Simulation summary

HISS run on N vacancy near the interface of Si₃N₄ on the polar faces of Al₀.₂₅Ga₀.₇₅N, interface 1, a-Si₃N₄ on the metal face of Al₀.₂₅Ga₀.₇₅N(0001), 5.0 Å into the Si₃N₄, site coordinated by 3 Si (remark: one site in one model; includes a wider rearrangement of the stack; the same calculation in HSE06 missed its lab check) finished: effective electron correlation energy, U_eff, of the defect in charge state 0 = 0.69 eV
optB88-vdW on rev-vdW-DF2 geometries run on Ta(110) (clean surface), ordered monolayer of the carboxylic acid C12H22O2 (R-COOH → RCOO* + ½ H2, R = undec-10-enyl) (remark: not checked against measurements; a small difference, which magnifies errors; at one density or more, a carboxylate has bent over, and binds through its carbon too) finished: energy change per molecule added on taking the packing density from 3.72 to 4.35 per nm² (negative if energy is released) = -3.3 eV, energy change per molecule added on taking the packing density from 4.35 to 5.21 per nm² (negative if energy is released) = -3.4 eV
HSE run on cubic ordered In₀.₂₅Al₀.₇₅P (P-43m, cubic), interstitial Ru, alloy with an ordered atomic arrangement (remark: a lower state may be missing; less sure for a partly filled d or f shell; the host's gap may be too narrow; this method missed its lab check) finished: (+/2+) charge transition level above the VBM = 0.72 eV, (+/2+) charge transition level below the CBM = 1.68 eV, (0/+) charge transition level above the VBM = 1.25 eV, (0/+) charge transition level below the CBM = 1.15 eV
r2SCAN+rVV10 run on otherwise H-covered Si(001)-2×1, band of the antisymmetric Si-C stretch of C bonded to four Si (mixed with the rock of SiH3 bonded to C; the lower in wavenumber of 2 such; 2 modes per cell) at the reacting site after the step Si2H6(g) → SiH3* + SiH3* (at the two atoms of one dimer (bare Si and bare C)), 2.4 nm² cell (remark: the product may have lower forms) finished: bond length averaged over the stretching bonds = 1.978 Å, Cartesian force constant of the bonded pair projected onto the bond axis = 6.6 eV/Å²
BEEF-vdW on rev-vdW-DF2 geometries run on bare Al(111), ordered monolayer of the phosphonic acid C10H6F17O3P (R-PO(OH)2 → RPO3* + H2, R = 1H,1H,2H,2H-perfluorodecyl), 2.9 molecules per nm², 1 per cell (remark: this kind of calculation missed its lab check; such changes were mostly too negative; a thicker slab binds a little more weakly) finished: change in work function after coating (Δφ) = 0.90 eV
HSE06 ΔSCF on r2SCAN+rVV10 geometries run on bare, unpassivated (-111) surface of the monoclinic polymorph of ZrO₂, Cl atom (bonded to Si; 1.9 Å above the adsorbate-free surface's top heavy atom) of intact adsorbed SiCl4, adsorption density 0.75 nm⁻² (remark: not checked against measurements; at best metastable, as a reacted form is lower) finished: Cl 2p3/2 binding energy minus that of Cl bonded to Si in gaseous SiCl₄ = -2.64 eV
B3LYP-D4/C-PCM run on second intermediate in the aqueous cleavage of the Si-Ge bond of SiH-Ge at a corner of a ten-atom cage cut from silicon and capped with H, as on a (111) face, with Si elsewhere (a cluster model of SiGe) by HF2⁻, 3 further explicit waters, etchant at 1 mol/L, associative path; at this point: with the bond broken and a new group on the center finished: Si–Ge(leaving group) distance = 3.613 Å, Si–F distance to the incoming group = 1.680 Å, bond angle between the newly attached and departing groups = 168 °
rev-vdW-DF2 run on CHCC on Al/Cu-terminated θ-CuAl₂(101) (remark: this method missed its lab check; the surface itself rearranges) finished: energy of formation from CH₄(g) and H₂(g) = 4.89 eV
r²SCAN run on non-crystalline In-Ga oxide of metal composition In:Ga = 3:1, In atom (bonded to 6 O; 3.85 Å from the defect) at an O vacancy with one H 2.3 Å away (charge -1; as H on metal; the missing O was bonded to 4 In; the metals nearest to the vacant site are Ga at 1.6 Å, In at 2.2 Å, In at 2.3 Å, In at 2.6 Å and In at 3.7 Å) (remark: not checked against measurements; a learned potential made the glass; it may ionize in a larger cell; metals trap two of the electrons, and in HSE06 such forms are almost never as stable as charge +1; without the cell's charged background, about 0.2 eV higher per unit of positive charge; with the core hole its sign may differ) finished: In 1s binding energy shift without final-state effects, relative to the In average in the defect-free film = 0.18 eV, initial-state ΔBE(In 1s) vs. the same atom without the defect = 0.08 eV
harmonic transition-state theory on r2SCAN+rVV10//rev-vdW-DF2 run on surface reaction Hf(CH₃)* + H* → Hf* + CH₄* at the Si-terminated HfSi(210) facet (axis convention b < c < a) (remark: the same calculation in rev-vdW-DF2 missed its lab check on barriers; the saddle is only one stage's, and another may be higher; DFT didn't follow the whole path) finished: log10 kb (s⁻¹ per site, unit coverages) at 300 °C = 11.7
r2SCAN+rVV10 run on Pca2₁ Hf₀.₅Zr₀.₅O₂ with 3.12% Sr on cation sites, compensated by vacancies on 1.56% of O sites, (001) film, biaxial strain ε = +3%, one Zr₁₆Hf₁₅SrO₆₃ quasirandom cell, lowest-lying unconstrained +P to −P path found, 32 f.u. (remark: not checked against measurements; the path passes a structure below both polar states; its saddle is one of uniform reversal) finished: energy barrier to polarisation reversal, ΔEb = 8.2 meV per formula unit
r2SCAN+rVV10 run on hydroxylated (101) face of α-cristobalite SiO₂ with 4.9 OH nm⁻² present as single silanols, band of the La-O stretch of O bonded to Hf and La (mixed with the skeletal bend at Hf bonded to three N and O; 2 modes per cell) at the reacting site after the step La-O-H* + Hf(NMe2)4 → La-O-Hf(NMe2)3* + HNMe2 (earlier: LaCp3 binds at O-H and loses Cp as CpH, then H2O replaces the grafted group's Cp with OH, releasing CpH (twice)), 1.6 nm² supercell (remark: other bonds also changed, which the equation doesn't show; the product may have lower forms; less sure, as it couples to atoms that were held) finished: band composition (share of the assigned motion) = 41 %